Relaxed structures from a DFT study of interstitial Li at the As core of the 30° Shockley partial in BAs (F-43m)

They can include metastable forms and reference structures, such as a clean host or a free molecule. Learned potentials proposed many of the starting structures, and made any amorphous part.

The defect in the dipole's cell (As288B288Li, charge +3), relaxed in r2SCAN:
577
Lattice="18.0959 -16.6167 0.8433 17.1672 16.6167 -0.6945 0 0 13.5337" pbc="T T T"
As 10.551 7.962 -0.261
B 10.542 5.865 -0.21
B 12.529 8.639 -0.166
B 24.259 8.635 -0.211
B 14.587 3.108 -0.052
As 14.536 5.182 -0.106
As 20.4 5.179 -0.092
B 16.489 5.868 -0.09
B 22.339 5.874 -0.137
As 16.466 7.942 -0.105
As 22.318 7.936 -0.148
B 18.421 8.625 -0.102
As 12.545 10.724 -0.147
As 18.425 10.699 -0.079
B 14.522 11.4 -0.088
B 20.376 11.382 -0.099
As 18.512 2.414 -0.016
B 20.448 3.109 -0.044
As 14.572 13.477 -0.018
As 20.401 13.454 -0.042
B 16.545 14.169 0.003
As 16.666 -0.352 0.092
B 12.802 0.325 0.082
B 18.597 0.341 0.071
B 22.658 -2.408 0.227
As 10.909 -0.396 0.163
B 10.941 -2.479 0.26
As 24.709 -5.85 0.382
B 9.052 -5.307 0.403
As 9.052 -3.287 0.399
As 26.688 -3.017 0.423
As 7.089 -5.939 0.498
B 26.681 -5.129 0.474
B 5.174 -2.476 0.606
As 5.224 -0.373 0.741
B 28.707 -2.375 0.773
B 3.341 0.354 0.826
As 34.775 -0.354 0.97
B 32.857 0.353 1.02
As 3.542 2.436 1.01
B 5.544 3.115 1.086
As 28.854 -0.298 1.158
As 5.59 5.193 1.159
B 29.117 3.182 1.298
As 29.141 5.232 1.328
B 7.575 5.86 1.323
B 25.255 5.91 1.445
B 9.562 8.667 1.395
As 9.646 2.363 1.508
As 27.183 2.519 1.49
As 11.565 5.175 1.504
As 23.323 5.192 1.542
As 13.517 7.95 1.541
As 25.24 7.958 1.452
As 21.437 2.421 1.648
B 11.604 3.094 1.571
B 23.364 3.126 1.584
As 17.473 5.177 1.612
B 13.53 5.87 1.561
B 19.42 5.865 1.6
As 19.396 7.934 1.586
B 15.482 8.632 1.581
B 21.343 8.62 1.556
As 15.494 10.709 1.606
As 21.34 10.683 1.574
B 17.456 11.394 1.622
B 21.536 0.349 1.732
As 15.58 2.413 1.667
B 17.524 3.105 1.662
As 17.498 13.47 1.686
B 19.455 14.162 1.674
B 17.749 -13.473 1.845
As 8.092 -0.568 1.751
As 13.751 -0.364 1.809
As 19.603 -0.348 1.765
As 25.4 -0.297 1.754
B 9.902 0.31 1.814
B 15.681 0.34 1.774
As 15.793 -14.172 1.859
As 17.798 -11.4 1.911
B 19.759 -10.711 1.927
B 15.868 -7.947 1.949
As 15.853 -5.877 1.938
B 17.799 -5.186 1.926
As 17.754 -3.113 1.877
B 13.84 -2.437 1.89
B 19.7 -2.421 1.874
B 13.916 -10.701 1.961
As 13.922 -8.637 1.98
As 19.779 -8.634 1.953
B 21.742 -7.947 1.995
As 21.738 -5.868 1.977
B 11.947 -5.215 1.994
B 23.7 -5.171 2.039
As 11.915 -3.148 1.954
As 23.668 -3.092 1.968
B 25.621 -2.358 2.024
As 25.692 -8.656 2.141
B 10.025 -7.984 2.08
As 10.016 -5.935 2.087
B 8.068 -2.574 2.08
As 27.676 -5.85 2.209
B 6.117 -5.256 2.212
As 6.128 -3.204 2.25
B 27.168 0.568 2.178
B 29.662 -5.192 2.375
B 6.345 0.317 2.41
As 29.707 -3.111 2.452
B 31.708 -2.44 2.523
As 2.384 -0.36 2.5
B 0.465 0.351 2.549
As 31.904 -0.355 2.695
B 30.024 0.349 2.782
As 6.55 2.386 2.768
As 30.082 2.451 2.934
B 28.171 5.919 3.039
B 8.57 3.031 3.094
B 26.212 3.283 3.142
As 8.575 5.141 3.057
As 26.21 5.287 3.135
As 10.552 7.957 3.118
B 10.549 5.859 3.153
B 22.346 5.872 3.245
As 22.321 7.936 3.235
B 12.526 8.64 3.217
B 24.267 8.625 3.172
As 12.542 10.727 3.239
As 12.621 2.401 3.306
As 24.328 2.456 3.281
B 14.574 3.104 3.331
B 20.455 3.107 3.338
As 14.526 5.179 3.271
As 20.405 5.178 3.29
B 16.483 5.866 3.292
As 16.464 7.941 3.277
B 18.42 8.626 3.281
As 18.427 10.7 3.303
B 14.518 11.401 3.299
B 20.381 11.385 3.283
As 20.415 13.459 3.337
B 18.617 0.342 3.449
B 24.365 0.367 3.393
As 18.518 2.414 3.365
As 14.565 13.478 3.373
B 16.537 14.169 3.393
As 18.701 -14.174 3.528
B 20.674 -13.475 3.55
As 16.683 -0.351 3.47
As 22.479 -0.337 3.462
B 12.741 0.331 3.484
B 14.849 -13.466 3.575
As 14.882 -11.396 3.634
As 20.731 -11.401 3.62
B 16.831 -10.707 3.612
As 16.844 -8.635 3.637
B 18.797 -7.946 3.64
As 18.785 -5.873 3.628
B 14.872 -5.193 3.629
B 20.74 -5.184 3.649
As 14.829 -3.123 3.583
As 20.696 -3.111 3.592
B 10.926 -2.463 3.646
B 16.765 -2.425 3.556
B 22.644 -2.407 3.614
As 10.809 -0.397 3.559
B 22.706 -10.719 3.68
As 11.006 -8.653 3.748
As 22.731 -8.636 3.702
B 12.947 -7.954 3.683
As 12.933 -5.892 3.674
B 24.704 -7.948 3.798
As 24.712 -5.852 3.764
B 9.028 -5.242 3.791
As 9.014 -3.175 3.79
As 26.703 -3.03 3.8
As 7.088 -5.935 3.882
B 26.687 -5.135 3.853
B 5.204 -2.479 3.986
B 27.228 0.563 4.005
B 28.735 -2.392 4.135
As 5.339 -0.392 4.097
B 3.412 0.344 4.18
As 34.75 -0.354 4.378
As 28.988 -0.321 4.422
B 32.826 0.353 4.433
As 3.555 2.43 4.383
B 5.551 3.109 4.451
As 5.594 5.191 4.535
B 29.136 3.19 4.648
As 27.215 2.511 4.723
As 29.148 5.235 4.702
B 7.575 5.86 4.697
B 9.561 8.668 4.773
As 9.618 2.354 4.881
B 11.59 3.085 4.944
As 11.558 5.169 4.874
As 23.321 5.194 4.934
B 13.526 5.866 4.941
B 25.253 5.912 4.857
As 13.516 7.946 4.921
As 25.24 7.96 4.854
B 21.342 8.618 4.938
As 25.526 -0.282 5.015
As 15.582 2.413 5.042
As 21.433 2.421 5.04
B 17.525 3.105 5.043
B 23.359 3.128 4.976
As 17.473 5.177 4.991
B 19.42 5.864 4.98
As 19.396 7.933 4.968
B 15.482 8.629 4.963
As 15.496 10.706 4.988
As 21.337 10.68 4.959
B 17.459 11.392 5.003
B 15.691 0.34 5.143
B 21.516 0.348 5.14
As 17.503 13.468 5.065
B 19.462 14.162 5.052
B 17.744 -13.473 5.235
As 13.768 -0.364 5.168
As 19.591 -0.349 5.167
B 9.795 0.298 5.248
As 15.786 -14.173 5.251
As 17.796 -11.399 5.296
B 13.92 -10.698 5.341
B 19.757 -10.709 5.311
As 19.779 -8.632 5.337
B 15.869 -7.946 5.333
As 15.852 -5.877 5.322
B 17.798 -5.186 5.311
As 11.918 -3.149 5.327
As 17.752 -3.114 5.262
As 23.681 -3.08 5.345
B 13.844 -2.437 5.266
B 19.696 -2.421 5.261
As 13.923 -8.635 5.364
B 21.744 -7.944 5.378
As 21.741 -5.864 5.359
B 11.949 -5.216 5.37
B 23.707 -5.164 5.419
B 25.647 -2.345 5.387
As 25.692 -8.656 5.521
B 10.025 -7.985 5.453
As 10.017 -5.937 5.45
B 8.042 -2.566 5.546
As 27.673 -5.848 5.594
B 6.112 -5.262 5.6
As 6.113 -3.212 5.649
B 29.656 -5.186 5.764
As 29.694 -3.101 5.847
B 6.231 0.333 5.848
B 31.689 -2.433 5.914
As 8.031 -0.562 5.909
As 2.414 -0.36 5.86
B 0.496 0.352 5.914
As 31.808 -0.341 6.111
B 29.856 0.381 6.204
As 6.517 2.397 6.156
As 30.033 2.463 6.324
As 8.566 5.146 6.436
B 28.177 5.906 6.42
B 8.547 3.041 6.456
B 26.274 3.115 6.514
As 26.244 5.197 6.512
B 10.541 5.865 6.518
As 10.551 7.961 6.495
As 14.533 5.181 6.649
B 22.339 5.874 6.63
As 22.318 7.936 6.619
B 12.528 8.639 6.596
B 24.259 8.635 6.555
As 12.545 10.724 6.618
B 24.515 0.379 6.742
As 12.641 2.394 6.664
As 18.512 2.414 6.748
As 24.351 2.438 6.656
B 14.585 3.108 6.711
B 20.448 3.109 6.722
As 20.4 5.179 6.674
B 16.488 5.868 6.674
As 16.466 7.942 6.66
B 18.421 8.625 6.664
As 18.424 10.698 6.687
B 14.522 11.4 6.678
B 20.376 11.382 6.667
As 14.572 13.477 6.749
As 20.4 13.454 6.724
As 22.56 -0.337 6.822
B 12.801 0.325 6.845
B 18.596 0.341 6.837
B 16.545 14.168 6.77
As 18.712 -14.174 6.907
B 20.683 -13.477 6.926
B 16.76 -2.425 6.941
As 10.907 -0.395 6.916
As 16.666 -0.353 6.857
B 14.825 -13.472 6.963
As 14.874 -11.399 7.019
As 20.733 -11.402 6.999
B 16.827 -10.71 6.997
As 16.843 -8.636 7.021
B 18.798 -7.946 7.024
As 18.787 -5.871 7.011
B 14.867 -5.194 7.013
B 20.744 -5.182 7.032
As 14.824 -3.123 6.966
As 20.703 -3.106 6.973
B 10.94 -2.479 7.024
B 22.658 -2.408 6.994
B 22.706 -10.722 7.058
As 11 -8.653 7.131
As 22.731 -8.636 7.084
B 12.944 -7.957 7.067
As 12.927 -5.892 7.058
As 24.709 -5.849 7.146
B 24.702 -7.945 7.177
B 9.052 -5.306 7.168
B 26.681 -5.128 7.238
As 9.052 -3.286 7.163
As 26.687 -3.016 7.189
As 7.089 -5.939 7.264
B 5.174 -2.476 7.372
B 28.707 -2.375 7.539
As 5.223 -0.373 7.504
B 3.341 0.354 7.592
As 34.775 -0.354 7.737
B 32.857 0.353 7.787
As 3.54 2.436 7.774
B 5.542 3.116 7.842
As 28.854 -0.298 7.925
As 5.582 5.195 7.921
B 29.117 3.182 8.065
As 29.141 5.232 8.095
B 7.562 5.87 8.067
As 9.618 2.33 8.22
As 11.581 5.203 8.226
B 25.255 5.91 8.212
As 25.24 7.958 8.218
B 9.561 8.669 8.152
As 27.183 2.519 8.257
B 11.623 3.078 8.29
As 23.323 5.192 8.308
B 13.547 5.876 8.323
As 13.52 7.955 8.304
B 15.486 8.634 8.347
B 21.343 8.62 8.322
As 21.34 10.683 8.341
As 15.583 2.412 8.427
As 21.437 2.421 8.415
B 17.526 3.105 8.428
B 23.364 3.126 8.351
As 17.473 5.177 8.376
B 19.42 5.865 8.366
As 19.396 7.934 8.352
As 15.495 10.711 8.372
B 17.457 11.394 8.388
B 19.455 14.163 8.441
As 8.088 -0.574 8.511
As 19.603 -0.348 8.531
As 25.4 -0.297 8.52
B 15.682 0.339 8.541
B 21.536 0.349 8.498
As 17.498 13.47 8.452
As 15.793 -14.172 8.626
B 17.749 -13.473 8.612
As 17.754 -3.113 8.643
B 19.7 -2.421 8.641
As 13.753 -0.368 8.57
B 9.902 0.292 8.577
As 17.798 -11.4 8.678
B 13.917 -10.701 8.728
B 19.759 -10.711 8.693
As 13.922 -8.637 8.747
As 19.779 -8.634 8.72
B 15.868 -7.947 8.716
As 15.853 -5.877 8.704
As 21.738 -5.868 8.744
B 17.799 -5.186 8.693
As 11.914 -3.148 8.718
As 23.668 -3.092 8.735
B 13.841 -2.439 8.655
B 10.025 -7.984 8.846
B 21.743 -7.947 8.761
B 11.947 -5.216 8.76
B 23.7 -5.171 8.805
B 8.067 -2.577 8.846
B 25.621 -2.358 8.791
As 25.688 -8.648 8.903
As 10.015 -5.935 8.853
B 27.168 0.568 8.945
As 27.676 -5.847 8.973
B 6.117 -5.257 8.979
As 6.126 -3.205 9.016
B 29.663 -5.191 9.141
As 29.707 -3.11 9.218
B 6.343 0.311 9.175
B 31.709 -2.439 9.289
As 2.384 -0.36 9.267
B 0.465 0.351 9.316
As 31.904 -0.355 9.462
B 30.024 0.349 9.549
As 6.529 2.381 9.531
As 30.082 2.451 9.701
B 8.528 3.013 9.841
As 8.528 5.174 9.817
B 28.171 5.919 9.806
B 26.212 3.283 9.909
As 26.209 5.287 9.902
B 10.554 5.903 9.913
As 10.552 7.981 9.884
B 24.267 8.624 9.938
As 24.328 2.455 10.048
Li 10.563 3.762 9.996
As 14.531 5.181 10.038
B 22.346 5.872 10.012
As 16.466 7.943 10.044
As 22.321 7.935 10.002
B 12.533 8.644 9.983
B 18.422 8.627 10.047
As 12.544 10.731 10.006
B 20.382 11.385 10.05
As 12.66 2.374 10.08
As 18.518 2.414 10.131
B 14.594 3.108 10.099
B 20.455 3.107 10.105
As 20.405 5.178 10.057
B 16.487 5.868 10.059
As 18.428 10.7 10.07
B 14.52 11.402 10.066
As 14.566 13.479 10.14
As 20.415 13.459 10.104
As 16.684 -0.352 10.237
As 22.479 -0.338 10.229
B 18.617 0.342 10.216
B 24.365 0.367 10.16
B 16.538 14.169 10.16
As 18.702 -14.174 10.295
B 14.849 -13.466 10.342
B 20.676 -13.475 10.317
As 14.83 -3.124 10.35
B 16.765 -2.425 10.323
As 10.809 -0.402 10.326
B 12.745 0.31 10.254
As 14.882 -11.396 10.401
As 20.73 -11.401 10.387
B 16.831 -10.707 10.379
B 22.705 -10.719 10.447
As 16.844 -8.635 10.404
B 18.798 -7.946 10.407
As 12.932 -5.892 10.441
As 18.785 -5.873 10.395
B 14.872 -5.193 10.396
B 20.74 -5.185 10.416
As 20.696 -3.111 10.358
B 10.926 -2.467 10.412
B 22.644 -2.407 10.381
As 11.005 -8.653 10.515
As 22.73 -8.635 10.469
B 12.947 -7.954 10.45
As 24.712 -5.851 10.531
B 24.703 -7.948 10.565
As 7.087 -5.935 10.649
B 9.028 -5.243 10.558
B 26.687 -5.136 10.62
As 9.012 -3.176 10.557
As 26.703 -3.031 10.567
B 5.204 -2.481 10.754
B 27.228 0.563 10.772
B 28.736 -2.392 10.902
As 5.34 -0.393 10.866
B 3.413 0.343 10.948
As 34.75 -0.354 11.145
As 28.988 -0.321 11.188
B 32.826 0.353 11.199
As 3.555 2.43 11.152
B 5.552 3.109 11.226
As 5.588 5.192 11.306
B 29.136 3.19 11.414
As 27.215 2.511 11.489
As 29.148 5.235 11.468
B 7.567 5.865 11.483
B 9.561 8.668 11.548
B 25.253 5.912 11.624
As 25.239 7.959 11.621
As 9.599 2.312 11.706
B 23.358 3.128 11.743
As 11.585 5.202 11.693
As 23.321 5.194 11.701
B 13.551 5.875 11.715
B 19.42 5.865 11.748
As 19.396 7.933 11.735
As 13.521 7.954 11.692
B 15.487 8.632 11.731
B 21.342 8.618 11.705
As 21.337 10.68 11.726
As 25.526 -0.282 11.782
As 15.587 2.412 11.815
As 21.433 2.421 11.807
B 11.62 3.068 11.757
B 17.528 3.106 11.811
As 17.474 5.178 11.76
As 15.497 10.709 11.755
B 17.46 11.393 11.77
As 17.504 13.468 11.832
B 19.462 14.162 11.819
As 13.771 -0.368 11.942
As 19.591 -0.349 11.934
B 15.693 0.339 11.911
B 21.516 0.348 11.907
As 15.786 -14.173 12.018
B 17.744 -13.473 12.002
As 17.752 -3.114 12.029
B 13.844 -2.439 12.035
B 19.696 -2.421 12.028
B 9.799 0.269 12.027
As 17.796 -11.399 12.064
B 13.92 -10.697 12.108
B 19.758 -10.709 12.079
As 13.923 -8.635 12.131
As 19.779 -8.632 12.104
B 15.869 -7.946 12.1
B 21.744 -7.944 12.146
As 15.852 -5.877 12.089
As 21.741 -5.864 12.127
B 11.949 -5.216 12.138
B 17.798 -5.186 12.078
As 11.918 -3.149 12.096
As 23.681 -3.08 12.113
B 10.025 -7.985 12.22
As 10.017 -5.937 12.218
B 23.707 -5.165 12.187
B 25.647 -2.346 12.154
As 25.69 -8.652 12.293
B 8.041 -2.571 12.315
As 27.673 -5.846 12.363
B 6.112 -5.263 12.367
As 6.112 -3.214 12.417
B 29.657 -5.186 12.532
As 29.694 -3.1 12.614
As 2.415 -0.36 12.628
B 6.232 0.334 12.618
B 31.69 -2.433 12.681
As 8.028 -0.57 12.687
B 0.496 0.352 12.681
As 31.808 -0.341 12.878
As 6.518 2.396 12.935
B 29.856 0.381 12.971
As 30.033 2.463 13.091
As 8.569 5.143 13.214
B 28.177 5.906 13.187
B 8.551 3.037 13.271
B 26.273 3.115 13.281
As 26.244 5.197 13.278
As 24.351 2.438 13.423
B 24.515 0.378 13.508
As 12.642 2.397 13.474
As 22.56 -0.337 13.589
As 18.712 -14.174 13.674
B 14.825 -13.472 13.73
B 20.683 -13.477 13.696
As 14.824 -3.123 13.735
As 20.703 -3.106 13.74
B 16.76 -2.425 13.708
As 14.874 -11.399 13.786
As 20.733 -11.402 13.768
B 16.827 -10.71 13.764
B 22.707 -10.722 13.833
As 16.843 -8.636 13.788
B 12.944 -7.957 13.834
B 18.798 -7.946 13.791
As 12.926 -5.892 13.825
As 18.787 -5.871 13.778
B 14.867 -5.193 13.78
B 20.744 -5.182 13.799
As 11 -8.653 13.898
As 22.731 -8.637 13.853
B 24.703 -7.947 13.952
